PET-MAD (a learned potential) gives oxygen on Pt_ML/Ru(0001) exposed to 100 L O$_2$ at 300 K a differential E$_{ads}$(O) at final coverage of -0.785 eV and an average adsorption energy per O atom of -1.17 eV. HSE06 with spin–orbit coupling predicts that B for Ge in plane 3 (site 3, with 2 Ge and 2 Si as neighbours) at a contact of amorphous Ti0.50(Si,Ge)0.50 on Si0.5Ge0.5, sample 3 has a ΔE$_{seg}$ (bulk reference) of -0.412 eV and an electron SBH shift of 0.439 eV. r2SCAN (VASP, relaxed) gives S for Si in the film (site 12, with 7 Ti as neighbours) at a contact of amorphous Ti0.50Si0.50 on Si, sample 13 a ΔE$_{seg}$ (bulk reference) of -2.85 eV, an electron SBH shift of 0.0617 eV and an excess volume introduced by the dopant of 1.26 Å^3. PET-MAD (a learned potential) gives O$_2$ on O-precovered Cu(111) (θ$_O$ = 3/8 ML, O adjacent to the pair) an O$_2$ dissociation barrier of 0.00 eV and an E$_{ads}$(O$_2$, dissociative) of -0.786 eV. PET-MAD (a learned potential, unrelaxed) predicts that P-doped a-Ti$_{0.62}$(Si,Ge)0.38/Si$_{0.5}$Ge$_{0.5}$ contact sample 1 (dopant on Si site 1, plane 3, coordination: 2 Ge + 2 Si) has a ΔE$_{seg}$ (bulk reference) of -0.105 eV. PET-MAD (a learned potential) gives Si(110)/SiO$_2$ interface model A at -1.2% strain with N migrating along CH$_2$-Si(IV)-O around site 19 (CH$_2$ substituted for one O, Si-O-Si angles 139° and 147°) a reaction energy of the hop of 2.66 eV and a migration barrier of 3.90 eV. PET-MAD (a learned potential) gives the second structural variant of the Σ5(310) copper grain boundary with carbon occupying interstice 1 a segregation energy normalised per defect of -0.789 eV, a specific grain-boundary energy of 0.657 J/m² and a grain boundary excess volume of 0.393 angstrom. PET-MAD (a learned potential) predicts that the Cu Σ5(210) GB with B_i (site 1) + H_i (site 3) has a segregation energy normalised per defect of -0.677 eV, a specific grain-boundary energy of -0.548 J/m² and a grain boundary excess volume of 0.679 angstrom. PET-MAD (a learned potential) gives the Ru (10$\bar{1}$3) GB with C_i (site 1) + V_Ru (loose site) a segregation energy normalised per defect of -0.277 eV, a specific grain-boundary energy of 1.85 J/m² and a grain boundary excess volume of 0.601 angstrom. PET-MAD (a learned potential) predicts that C diffusion via CH$_2$–Si⁴⁺–CH$_2$ (CH$_2$ on O sites) around site 25 in Si(110)/SiO$_2$ interface model D (∠Si–O–Si = 141° and 127°) at a strain of +0.3% has a reaction energy of the hop of 0.863 eV and a migration barrier of 5.02 eV. LDA (CP2K, on a learned potential's structure) gives a Σ3(112) grain boundary in Mo with its tight atom taken out a GB resistance-area product (RA) of 0.6208 fΩ m². LDA (Quantum ESPRESSO, on a learned potential's structure) gives the Rh Σ13(510) GB with interstitial B at site 3 and substitutional B at the small-volume site a segregation energy normalised per defect of -1.32 eV. PET-MAD (a learned potential) gives the Ge jump between two O neighbors of Si⁴⁺ in Si(110)/SiO$_2$ interface model A (site 8, Si-O-Si bond angles of 129° and 153°) a reaction energy of the hop of -0.231 eV and a migration barrier of 0.527 eV. r2SCAN (our DFT code, four layers) predicts that chemisorbed oxygen on Pt(111) with +2.5% lattice strain has an adsorption energy of oxygen at a coverage of 1/4 ML of -1.48 eV, an energy of adsorption of additional oxygen from 1/4 up to 1/2 monolayer coverage of -1.03 eV, a ΔE$_{ads}$(O, 1/2 → 1 ML) of 0.0639 eV and a perpendicular stretch frequency ν$_⊥$ of O adatoms at 1/4 ML of 431 cm^-1. r2SCAN (VASP, relaxed) gives the B impurity occupying Si site 5 in layer 1 of an amorphous Ti$_{0.50}$Si$_{0.50}$ contact to Si (1 Ti and 4 Si neighbors, wide sample 6) a ΔE$_{seg}$ (bulk reference) of -0.581 eV, an electron SBH shift of 0.0987 eV and an excess volume introduced by the dopant of -9.98 Å^3. PET-MAD (a learned potential) predicts that oxygen on Rh_ML/Ru(0001) exposed to 1 L O$_2$ at 200 K has a differential E$_{ads}$(O) at final coverage of -2.42 eV and an average adsorption energy per O atom of -2.64 eV. r2SCAN (VASP, on a learned potential's structure, mesh ang: 32) predicts that the Cu Σ5(310) GB with S_i (site 1) + O_i (site 2) has a segregation energy normalised per defect of -1.31 eV and a specific grain-boundary energy of -1.12 J/m². PET-MAD (a learned potential) gives Tl migration along Si¹⁺–O–Si⁴⁺ at the Si(110)/SiO$_2$ interface (model A, crossing 33, Si–O–Si angle 160°) under -2.2% strain a defect formation energy relative to the atom in c-Si of 0.841 eV and a reaction energy of the hop of 3.16 eV. HSE06 with spin–orbit coupling predicts that Se-doped a-Ti$_{0.50}$(Si,Ge)0.50/Si$_{0.5}$Ge$_{0.5}$ contact sample 13 (dopant on Si site 2, plane 3, coordination: 1 Ge + 3 Si) has a ΔE$_{seg}$ (bulk reference) of -1.78 eV and an electron SBH shift of -0.640 eV. PET-MAD (a learned potential) gives P hopping along Si⁰-C(for Si²⁺)-O at a Si(001)/SiO2 interface, model B (entry 20: Si-Si 2.36 Å, Si-O-Si 142°) a reaction energy of the hop of -1.15 eV and a migration barrier of 0.838 eV. PET-MAD (a learned potential) gives the -1%-strained Li/Ag/Mg(0001) surface (one Li layer) with adsorbed oxygen an adsorption energy of oxygen at a coverage of 1/4 ML of -5.39 eV, an energy of adsorption of additional oxygen from 1/4 up to 1/2 monolayer coverage of -3.67 eV, a ΔE$_{ads}$(O, 1/2 → 1 ML) of -3.40 eV and a perpendicular stretch frequency ν$_⊥$ of O adatoms at 1/4 ML of 257 cm^-1. HSE06 with spin–orbit coupling predicts that Ga-doped a-Ti$_{0.33}$(Si,Ge)0.67/Si$_{0.5}$Ge$_{0.5}$ contact sample 3 (dopant on Si site 1, plane 1, coordination: 1 Ge + 3 Si) has a ΔE$_{seg}$ (bulk reference) of -0.439 eV and an electron SBH shift of 0.410 eV. r2SCAN (VASP) gives O adsorbed on monolayer Os on Ag/Au(111) an adsorption energy of oxygen at a coverage of 1/4 ML of -4.36 eV, an energy of adsorption of additional oxygen from 1/4 up to 1/2 monolayer coverage of -3.60 eV, a ΔE$_{ads}$(O, 1/2 → 1 ML) of -2.21 eV and a perpendicular stretch frequency ν$_⊥$ of O adatoms at 1/4 ML of 386 cm^-1. PET-MAD (a learned potential) predicts that a (20-23) grain boundary in Ru with O in hole 3 has a segregation energy normalised per defect of -0.653 eV and a grain boundary excess volume of 0.490 angstrom.